Simulation summary

We ran MACE-MPA-0 (machine-learned potential) on CaC2-type LuC2 (I4/mmm) and found that its volume is 12.7 Å³ per atom.